Q: What does PBEsol+DMFT give for Sc4PdNi2Cu (R-3m, rhombohedral)?
A: The largest local d moment surviving at long times in the paramagnet is 0.067 Bohr magnetons, the maximum instantaneous local moment of a d shell is 1.010 Bohr magnetons and the quasiparticle mass enhancement 1/Z is 1.087.

Task: estimate the PBEsol+DMFT result for ZrMn2Ti3Nb3Au3 (Cmm2, orthorhombic).
Answer: largest local d moment surviving at long times in the paramagnet 3.073 Bohr magnetons and maximum instantaneous local moment of a d shell 3.375 Bohr magnetons

Q: What does PBEsol+DMFT give for MnCo (Pm-3m) (+3.6% biaxial strain in the (110) plane)?
A: The largest local d moment surviving at long times in the paramagnet is 3.357 Bohr magnetons and the maximum instantaneous local moment of a d shell is 3.559 Bohr magnetons.

Q: What does PBEsol+DMFT give for Pd6AgAu3Sn2 (Cm, monoclinic)?
A: The largest local d moment surviving at long times in the paramagnet is 0.017 Bohr magnetons, the maximum instantaneous local moment of a d shell is 0.654 Bohr magnetons and the quasiparticle mass enhancement 1/Z is 1.018.

Task: estimate the PBEsol+DMFT result for VMo2S3Se3 (P3m1, trigonal).
Answer: largest local d moment surviving at long times in the paramagnet 0.583 Bohr magnetons, maximum instantaneous local moment of a d shell 1.945 Bohr magnetons and quasiparticle mass enhancement 1/Z 1.403

Task: estimate the PBEsol+DMFT result for rhombohedral BiFeO3 (R3c) (+2% biaxial strain in the (10-10) plane).
Answer: largest local d moment surviving at long times in the paramagnet 4.693 Bohr magnetons and maximum instantaneous local moment of a d shell 4.721 Bohr magnetons

Task: estimate the PBEsol+DMFT result for TiRu2Sb (P4/mmm).
Answer: largest local d moment surviving at long times in the paramagnet 0.104 Bohr magnetons, maximum instantaneous local moment of a d shell 1.544 Bohr magnetons and quasiparticle mass enhancement 1/Z 1.153

Q: What does PBEsol+DMFT give for Ta3Mo (Immm, orthorhombic)?
A: The largest local d moment surviving at long times in the paramagnet is 0.085 Bohr magnetons, the maximum instantaneous local moment of a d shell is 1.708 Bohr magnetons and the quasiparticle mass enhancement 1/Z is 1.019.

Task: estimate the PBEsol+DMFT result for Fe5Ga (Cmmm, orthorhombic).
Answer: largest local d moment surviving at long times in the paramagnet 2.119 Bohr magnetons and maximum instantaneous local moment of a d shell 2.489 Bohr magnetons

Task: estimate the PBEsol+DMFT result for ilmenite-type MnNiO3 (R-3) (-1% biaxial strain in the (0001) plane).
Answer: largest local d moment surviving at long times in the paramagnet 2.921 Bohr magnetons and maximum instantaneous local moment of a d shell 3.111 Bohr magnetons

Q: What does PBEsol+DMFT give for vanadium pentoxide (P-1, triclinic) (-1% uniaxial strain parallel to [100])?
A: The largest local d moment surviving at long times in the paramagnet is 0.013 Bohr magnetons and the maximum instantaneous local moment of a d shell is 1.471 Bohr magnetons.

Q: What does PBEsol+DMFT give for ordered NiSn1.25Ge0.75 (P-43m, cubic) (under uniaxial strain of +2.4% in the [001] direction, other dimensions fixed)?
A: The largest local d moment surviving at long times in the paramagnet is 0.044 Bohr magnetons, the maximum instantaneous local moment of a d shell is 0.958 Bohr magnetons and the quasiparticle mass enhancement 1/Z is 1.141.

Q: What does PBEsol+DMFT give for Sr3Cr2O6 (I4/mmm, tetragonal)?
A: The largest local d moment surviving at long times in the paramagnet is 2.873 Bohr magnetons and the maximum instantaneous local moment of a d shell is 3.026 Bohr magnetons.

Task: estimate the PBEsol+DMFT result for ScMnPt2 (I4/mmm, tetragonal).
Answer: largest local d moment surviving at long times in the paramagnet 3.878 Bohr magnetons and maximum instantaneous local moment of a d shell 3.975 Bohr magnetons

Q: What does PBEsol+DMFT give for Ca2MgRu2 (Immm, orthorhombic)?
A: The largest local d moment surviving at long times in the paramagnet is 0.070 Bohr magnetons, the maximum instantaneous local moment of a d shell is 1.348 Bohr magnetons and the quasiparticle mass enhancement 1/Z is 1.133.

Q: What does PBEsol+DMFT give for ScAlRh2 (Immm, orthorhombic)?
A: The largest local d moment surviving at long times in the paramagnet is 0.021 Bohr magnetons, the maximum instantaneous local moment of a d shell is 1.165 Bohr magnetons and the quasiparticle mass enhancement 1/Z is 1.030.

Task: estimate the PBEsol+DMFT result for Rh2ZnB2 (I4/mmm, tetragonal).
Answer: largest local d moment surviving at long times in the paramagnet 0.043 Bohr magnetons, maximum instantaneous local moment of a d shell 1.194 Bohr magnetons and quasiparticle mass enhancement 1/Z 1.077

Task: estimate the PBEsol+DMFT result for BaSrHfNbO6 (F-43m, cubic).
Answer: largest local d moment surviving at long times in the paramagnet 0.370 Bohr magnetons, maximum instantaneous local moment of a d shell 1.479 Bohr magnetons and quasiparticle mass enhancement 1/Z 1.395

Task: estimate the PBEsol+DMFT result for PdMn7 (Fm-3m) (-1% biaxial strain in the (001) plane).
Answer: largest local d moment surviving at long times in the paramagnet 1.056 Bohr magnetons, maximum instantaneous local moment of a d shell 2.327 Bohr magnetons and quasiparticle mass enhancement 1/Z 2.342

Q: What does PBEsol+DMFT give for Ca3LaFe4C4 (I4mm, tetragonal) ((100) in-plane biaxial strain of -1.5%)?
A: The largest local d moment surviving at long times in the paramagnet is 0.202 Bohr magnetons, the maximum instantaneous local moment of a d shell is 1.698 Bohr magnetons and the quasiparticle mass enhancement 1/Z is 1.186.

Task: estimate the PBEsol+DMFT result for L12 TiAl3 (Pm-3m) (+0.5% biaxial strain in the (001) plane).
Answer: largest local d moment surviving at long times in the paramagnet 0.177 Bohr magnetons, maximum instantaneous local moment of a d shell 1.656 Bohr magnetons and quasiparticle mass enhancement 1/Z 1.135

Task: estimate the PBEsol+DMFT result for VWC (P31m, trigonal).
Answer: largest local d moment surviving at long times in the paramagnet 0.139 Bohr magnetons, maximum instantaneous local moment of a d shell 1.775 Bohr magnetons and quasiparticle mass enhancement 1/Z 1.144

Task: estimate the PBEsol+DMFT result for Ti4N3O (Cmmm, orthorhombic).
Answer: largest local d moment surviving at long times in the paramagnet 0.103 Bohr magnetons, maximum instantaneous local moment of a d shell 1.453 Bohr magnetons and quasiparticle mass enhancement 1/Z 1.212

Task: estimate the PBEsol+DMFT result for Nb4N5 (I4/m, tetragonal).
Answer: largest local d moment surviving at long times in the paramagnet 0.066 Bohr magnetons, maximum instantaneous local moment of a d shell 1.552 Bohr magnetons and quasiparticle mass enhancement 1/Z 1.068